formula & space group & method & result \\
\hline
monoclinic SrLi2I4 & C2/m, #12 & r2SCAN+rVV10 shifted to the HSE06 gap & long-wavelength refractive index 1.84; high-frequency dielectric constant ε∞ 3.40; 589 nm refractive index 1.89; Δn (long-wavelength limit) 0.022; Δn(589 nm) 0.024; Abbe number Vd 26 \\
Ba6Te3SeS2 & C2/m & r2SCAN+rVV10 shifted to the HSE06 gap & long-wavelength refractive index 2.25; high-frequency dielectric constant ε∞ 5.08; 589 nm refractive index 2.42; Δn (long-wavelength limit) 0.009; Δn(589 nm) 0.003; lowest photon energy with direct absorption coefficient α_dir ≥ 1 μm⁻¹ 2.72 eV \\
tetragonal MnCaF4 & I4/mcm, #140 & r2SCAN+U shifted to the HSE06 gap & long-wavelength refractive index 1.50; high-frequency dielectric constant ε∞ 2.25; 589 nm refractive index 1.51; Δn (long-wavelength limit) 0.001; Δn(589 nm) 0.001; Abbe number Vd 85 \\
orthorhombic Al4ZnSr3O10 & Pca21, #29 & r2SCAN shifted to the HSE06 gap & long-wavelength refractive index 1.67; high-frequency dielectric constant ε∞ 2.80; 589 nm refractive index 1.69; Δn (long-wavelength limit) 0.010; Δn(589 nm) 0.011; Abbe number Vd 55 \\
CaSiP2 & C2/c & r2SCAN shifted to the HSE06 gap & long-wavelength refractive index 2.91; high-frequency dielectric constant ε∞ 8.49; 589 nm refractive index 3.27; Δn (long-wavelength limit) 0.039; Δn(589 nm) 0.060; lowest photon energy with direct absorption coefficient α_dir ≥ 1 μm⁻¹ 2.29 eV \\
PrGdZn2As2O2 & P4mm & r2SCAN shifted to the HSE06 gap & long-wavelength refractive index 2.97; high-frequency dielectric constant ε∞ 8.84; 589 nm refractive index 3.31; Δn (long-wavelength limit) 0.177; Δn(589 nm) 0.294; lowest photon energy with direct absorption coefficient α_dir ≥ 1 μm⁻¹ 2.63 eV \\
rhombohedral PbMgC2O6 & R-3, #148 & r2SCAN shifted to the HSE06 gap with spin–orbit coupling & long-wavelength refractive index 1.84; high-frequency dielectric constant ε∞ 3.39; 589 nm refractive index 1.88; Δn (long-wavelength limit) 0.189; Δn(589 nm) 0.202; Abbe number Vd 32 \\
K3WF8 & Cmc21 & r2SCAN+U shifted to the HSE06 gap & long-wavelength refractive index 1.53; high-frequency dielectric constant ε∞ 2.35; 589 nm refractive index 1.55; Δn (long-wavelength limit) 0.014; Δn(589 nm) 0.014; lowest photon energy with direct absorption coefficient α_dir ≥ 1 μm⁻¹ 3.65 eV \\
vacancy-ordered double perovskite PtRb2I6 & - & r2SCAN+rVV10 shifted to the HSE06 gap & long-wavelength refractive index 2.43; high-frequency dielectric constant ε∞ 5.88; 589 nm refractive index 3.12; lowest photon energy with direct absorption coefficient α_dir ≥ 1 μm⁻¹ 1.72 eV; calculated E_onset − Eg 0.71 eV; lowest photon energy with direct absorption coefficient α_dir ≥ 10 μm⁻¹ 2.08 eV \\
triclinic AlGaZnTe2Se2 & P1, #1 & r2SCAN+rVV10 shifted to the HSE06 gap & long-wavelength refractive index 2.69; high-frequency dielectric constant ε∞ 7.25; 589 nm refractive index 2.96; Δn (long-wavelength limit) 0.055; Δn(589 nm) 0.103; lowest photon energy with direct absorption coefficient α_dir ≥ 1 μm⁻¹ 2.65 eV \\
triclinic NiAg4TeO6 & P-1, #2 & r2SCAN+U shifted to the HSE06 gap & long-wavelength refractive index 2.26; high-frequency dielectric constant ε∞ 5.11; 589 nm refractive index 2.40; Δn (long-wavelength limit) 0.028; Δn(589 nm) 0.053; lowest photon energy with direct absorption coefficient α_dir ≥ 1 μm⁻¹ 2.34 eV \\
monoclinic PuLiKBr5 & C2/c, #15 & r2SCAN+rVV10 shifted to the HSE06 gap & long-wavelength refractive index 1.70; high-frequency dielectric constant ε∞ 2.88; 589 nm refractive index 1.72; Δn (long-wavelength limit) 0.015; Δn(589 nm) 0.013; Abbe number Vd 36 \\
triclinic Ti10BaO20 & P-1, #2 & r2SCAN+U shifted to the HSE06 gap & long-wavelength refractive index 2.36; high-frequency dielectric constant ε∞ 5.57; 589 nm refractive index 2.06; Δn (long-wavelength limit) 0.460; Δn(589 nm) 0.447; lowest photon energy with direct absorption coefficient α_dir ≥ 1 μm⁻¹ 1.31 eV \\
monoclinic NpSrNa2Br8 & P2/m, #10 & r2SCAN+rVV10 shifted to the HSE06 gap & long-wavelength refractive index 1.81; high-frequency dielectric constant ε∞ 3.29; 589 nm refractive index 1.89; Δn (long-wavelength limit) 0.032; Δn(589 nm) 0.016; lowest photon energy with direct absorption coefficient α_dir ≥ 1 μm⁻¹ 2.35 eV \\
orthorhombic ZnCaSrSbAs & Cmc21, #36 & r2SCAN+rVV10 shifted to the HSE06 gap & long-wavelength refractive index 3.23; high-frequency dielectric constant ε∞ 10.4; 589 nm refractive index 3.78; Δn (long-wavelength limit) 0.121; Δn(589 nm) 0.093; lowest photon energy with direct absorption coefficient α_dir ≥ 1 μm⁻¹ 1.06 eV \\
Ba3P14 & P21/c & r2SCAN shifted to the HSE06 gap & long-wavelength refractive index 2.74; high-frequency dielectric constant ε∞ 7.53; 589 nm refractive index 3.05; Δn (long-wavelength limit) 0.068; Δn(589 nm) 0.125; lowest photon energy with direct absorption coefficient α_dir ≥ 1 μm⁻¹ 2.57 eV \\